First-principles data

HSE06-D3(BJ)//r2SCAN+rVV10 with a CCSD(T) cluster correction predicts that the reaction O-Si(SiCl3)Cl2* + H2O2 → O-Si(SiCl3)Cl(OOH)* + HCl (co-reactant's ligand exchange; following O-H* + Si2Cl6 → O-Si(SiCl3)Cl2* + HCl; the grafted Si is bonded to one O of the surface; SiCl3 = trichlorosilyl) on hydroxylated α-cristobalite SiO2(101) (single silanols, 4.9 OH/nm²) (simulation box cross-sectional area: 1.63 nm2) (remark: not checked against measurements) has an adsorption energy before reaction (negative if bound) of -0.61 eV, a reaction energy (from the separated reactants to the separated products) of -0.10 eV, a reaction energy (from the separated reactants to the adsorbed products, before desorption) of -0.43 eV and a desorption energy of the gaseous product of 0.32 eV. harmonic transition-state theory on RPBE//rev-vdW-DF2 predicts that the reaction CH3OH* → CH2OH* + H* on Ru(0001) precovered with 2.9 tmm per nm² (1.02 nm² cell, tmm: trimethylenemethane) has a log10 of the forward rate constant in s⁻¹ (200 °C) of -7.9, a log10 of the forward rate constant in s⁻¹ (300 °C) of -4.7, a log10 of the forward rate constant in s⁻¹ (400 °C) of -2.5, a log10 of the backward rate constant in s⁻¹ (300 °C, per site at unit coverages) of 8.9 and a log10 of the reaction probability per collision from the gas (300 °C, if the layer doesn't block it) of -20.3. PBEsol on HSE06 geometries gives a magnesium–copper defect pair (Mg_Al–Cu_i) in alpha-Al2O3 (charge -1, spin 1/2, about C3 symmetry, nucleus: Mg with 6 O at 1.91 to 2.20 Å, part of the defect, 2.48 Å from the atom with the most spin) (remark: this charge is never the stable one) a quadrupole coupling eQVzz/h of ²⁵Mg of 12.5 MHz and a net spin on the atom (in its Voronoi cell) of 0.001 electrons. r2SCAN ΔSCF on HSE06 geometries gives a Si atom (bonded to 1 H at 1.71 Å and 4 Si at 2.33 to 2.53 Å; bonded to the added H; 6.3 Å into the Si from the interface) at interstitial H (charge -1; 7.3 Å into the Si from the interface) in a stack of Si0.5Ge0.5 biaxially strained to match the underlying Si(001) substrate (remark: atoms' shifts narrowly missed their lab check; one small model of the interface; the frozen core made Si's shifts 12% too large in test molecules) a core-level Si 2p binding-energy shift (relative to the same atom without the defect) of -0.42 eV. r2SCAN meta-GGA gives a hafnium–nitrogen defect pair (Hf_Zr–N_O) in m-ZrO2 (charge +2, at a 3-fold site of O, C1 symmetry, local vibrational mode: the only one, mainly a stretch of O-N) a share of the mode's kinetic energy (on the defect's N) of 0.55 and a share of the mode's kinetic energy (on an O 1.39 Å from the defect's N) of 0.44. ωB97X-D3(BJ) predicts that gaseous WCl5F has a dipole moment of 0.71 D. r2SCAN meta-GGA gives Ge on C's site next to interstitial H in C [Fd-3m] (net spin 0 μB at charge +1 and 1 μB at charge 0) (remark: it has rearranged away from the named sites; the pair isn't bound at some charges; such values missed their lab check) a relaxation energy (charge +1, from the geometry of charge 0) of 0.14 eV, a Huang Rhys factor (charge +1, from the geometry of charge 0) of 2.3, an effective phonon energy (charge +1, along the +1/0 configuration coordinate) of 61 meV, a relaxation energy (charge 0, from the geometry of charge +1) of 0.38 eV, a Huang Rhys factor (charge 0, from the geometry of charge +1) of 3.8 and an effective phonon energy (charge 0, along the +1/0 configuration coordinate) of 98 meV. DFT-LDA predicts that Ce-doped polar orthorhombic ZrO2 (Pca2₁) with Ce on 12.5% of cation sites (biaxially strained (+2%) (001) film, single Zr28Ce4O64 SQS, coherent polarization reversal, O-crossing path through Pbcm (cation planes traversed)) (remark: the same calculation in r2SCAN+rVV10 missed its lab check; real films switch at far lower fields) has an intrinsic coercive field from the path's steepest slope (forward) of 12.7 MV/cm and an intrinsic coercive field from the path's steepest slope (backward) of 12.6 MV/cm. r2SCAN meta-GGA predicts that Cl lattice diffusion in face-centred cubic Ir (remark: this method missed its lab check) has an energy of the substitutional Cl above the most stable state of Cl there of 0.20 eV and an energy of the pair of substitutional Cl and a vacancy on Ir sites above the most stable state of Cl there of 0.00 eV. HSE06 hybrid DFT predicts that a carbon–sulfur defect pair (C_B–S_N) in c-BN (global-minimum configuration found for each charge state) (remark: the pair may not be bound; not checked against measurements) has a change in formation energy at a hydrostatic volume change of -1.5% (charge +2, Fermi level at the valence band top) of 320 meV, a change in formation energy at a hydrostatic volume change of +1.5% (charge +2, Fermi level at the valence band top) of -312 meV, a change in formation energy at -2% biaxial strain in the (001) plane in the most favourable orientation (charge +2, Fermi level at the valence band top) of 886 meV, a change in formation energy at +2% biaxial strain in the (001) plane in the most favourable orientation (charge +2, Fermi level at the valence band top) of -274 meV, a change in formation energy at -1% strain under uniaxial stress along [110] in the most favourable orientation (charge +2, Fermi level at the valence band top) of 273 meV and a change in formation energy at +1% strain under uniaxial stress along [110] in the most favourable orientation (charge +2, Fermi level at the valence band top) of -70 meV. r2SCAN meta-GGA predicts that interstitial Ga near the interface of amorphous Al2O3 on amorphous InGaZn4O7 (0.2 Å into the amorphous Al2O3 from interface 1, bonded to 4 O at charge +3, bonded to 3 O + 2 Zn at charge +1, Fermi level at the VBM of amorphous InGaZn4O7, against α-Ga) (remark: one site in one model; not checked against measurements) has a formation energy (charge +1) of -0.82 eV. rev-vdW-DF2 predicts that the elementary step Si3H8* → SiH3SiH2SiH2* + H* on the Si termination of NbSi2(10-12) at 9.1 nm⁻² Cl precoverage (slab area 1.53 × 10⁻¹⁴ cm² per cell) (remark: this method missed its lab check on clean surfaces' barriers; the layer has a lower arrangement that the search missed; the surface itself rearranges; the layer rearranges into a higher form than its reference, and a lower one may exist; the search may have missed a lower arrangement of the layer; may include a further rebuilding of the surface; the barrier may be far too high, as the top wasn't joined to the reactant; getting through the layer probably has a higher barrier; no saddle, as the path falls straight to the products; further bonds break past the saddle) has an energy of the proposed path's top relative to the gas-phase reactant of 0.17 eV. GGA-PBEsol predicts that polar orthorhombic Hf0.5Zr0.5O2 (space group 29) with cation-site Ca at 6.25% and compensating O vacancies on 3.12% of the O sublattice (ε = -2% (biaxial), (001) film, Hf15Zr15Ca2O62 SQS supercell, uniform P reversal, spacer and polar layers trading places) (remark: the same calculation in r2SCAN+rVV10 missed its lab check; real films switch at far lower fields) has an intrinsic coercive field from the path's steepest slope (forward) of 8.4 MV/cm and an intrinsic coercive field from the path's steepest slope (backward) of 2.5 MV/cm. LAK on r2SCAN geometries predicts that a Ga atom (bonded to 4 O at 1.80 to 1.88 Å) in InGaZnO4 (amorphous, quench rate = 3 K/ps) (defect-free, melt-quenched sample 6) (remark: such values missed their lab check; a learned potential made the glass) has a quadrupole coupling C_Q of ⁷¹Ga of 18.1 MHz. HSE06 hybrid DFT gives defect complex V_O + 2 F near the heterointerface of a monoclinic HfO2(001) film on amorphous SiO2 (0.6 Å from interface 1 on the amorphous SiO2 side) (remark: one site in one model; this method missed its lab check) an isotropic O-17 hyperfine coupling of the atom with the most spin (charge state +1) of -66.1 MHz. r2SCAN+rVV10 gives polar orthorhombic Hf0.5Zr0.5O2 (space group 29) with cation-site Sr at 3.12% and compensating O vacancies on 1.56% of the O sublattice (ε = +2% (biaxial), (001) film, Zr16Hf15SrO63 SQS supercell, uniform P reversal, spacer and polar layers trading places) (remark: not checked against measurements; the path passes a structure below both polar states) a switching barrier of 19.5 meV per formula unit. LAK on r2SCAN geometries gives an O atom (bonded to 1 In and 3 Zn; 2.29 Å from the defect) at an O vacancy holding two H (charge +2; as one H on metal and a hydroxyl; the missing O was bonded to 2 Ga and 1 Zn; nearest metals Ga at 1.6 Å, Zn at 2.7 Å, Ga at 2.8 Å, Ga at 2.8 Å and Ga at 3.1 Å) in amorphous indium gallium zinc oxide with an atomic ratio of In:Ga:Zn = 1:2:1 (remark: such values missed their lab check; a learned potential made the glass) a quadrupole coupling C_Q of ¹⁷O of -2.50 MHz. HSE06 hybrid DFT gives a hafnium–vacancy defect pair (Hf_Y–Vac_O) in bixbyite Y2O3 (global-minimum configuration found for each charge state) (remark: not checked against measurements) a change in formation energy at a hydrostatic volume change of -1.5% (charge +1, Fermi level at the valence band top) of -91 meV, a change in formation energy at a hydrostatic volume change of +1.5% (charge +1, Fermi level at the valence band top) of 82 meV, a change in formation energy at -2% biaxial strain in the (001) plane in the most favourable orientation (charge +1, Fermi level at the valence band top) of -114 meV, a change in formation energy at +2% biaxial strain in the (001) plane in the most favourable orientation (charge +1, Fermi level at the valence band top) of 146 meV, a change in formation energy at -1% strain under uniaxial stress along [110] in the most favourable orientation (charge +1, Fermi level at the valence band top) of -39 meV and a change in formation energy at +1% strain under uniaxial stress along [110] in the most favourable orientation (charge +1, Fermi level at the valence band top) of 4 meV. RPBE//r2SCAN+rVV10 gives initially bare Al(100), after adsorbing 3.1 I per nm² (1.27 nm² cell) (remark: a rebuilt layer, which a real surface needn't reach; r2SCAN+rVV10 missed its lab check on level shifts) a work function of 4.71 eV and a change in work function from the unmodified surface of 0.47 eV. optB88-vdW//rev-vdW-DF2 predicts that TaBr5 on TaSi2(10-12) with Si termination and an I precoverage of 6.5 per nm² (slab area 1.53 × 10⁻¹⁴ cm² per cell) (remark: the same calculation in rev-vdW-DF2 missed its lab check on clean surfaces; the surface itself rearranges; an adsorbed state may be short-lived; the search may have missed a lower arrangement of the layer) has an adsorption energy (negative if bound) of -0.76 eV. transition-state theory on PBEsol with r2SCAN+rVV10's prefactor predicts that a sulfur adatom on copper (110) (remark: the same calculation in r2SCAN+rVV10 missed its lab check on barriers) has a rate per path of hopping in the easiest direction (25 °C) of 880000 s⁻¹, a rate per path of hopping in the easiest direction (100 °C) of 1.8e+07 s⁻¹, a rate per path of hopping in the easiest direction (250 °C) of 5.6e+08 s⁻¹ and a rate per path of hopping in the easiest direction (400 °C) of 3.8e+09 s⁻¹. r2SCAN+rVV10 on r2SCAN geometries gives an extra Mo atom in amorphous As2Se3 (charge +1, mean over cells) (remark: the same calculation in r2SCAN missed its lab check; a learned potential made the glass; a saddle is unconfirmed; the guest binds to a flaw of the glass in some cells; a lower path may be missing; an electronic state is unsure) a barrier to migrate 10 Å from its lowest site of 2.88 eV. rev-vdW-DF2 gives SiH2Cl* → SiHCl* + H* on Si/Ti-terminated Ti5Si3(0001) (remark: not checked against measurements; the program warned about an electronic state) a reaction energy (each species adsorbed separately) of -0.84 eV. r2SCAN+rVV10 predicts that one N2 molecule in amorphous Al3O3N network (at one cell's bottleneck, in a ring of 6 Al and 6 O atoms, centred 0.77 Å from the nearest atom of the undisturbed glass, closest contact N to Al 1.92 Å, at the transition state) (remark: a learned potential made the glass; bonds of the glass change; for the intact gas, which may also react with the glass; a lower path may be missing) has a Bader charge of the molecule of -0.28 e, a bond length in the molecule of 1.127 Å, a largest displacement of an atom of the glass of 1.72 Å and a strain energy of the glass of 3.33 eV.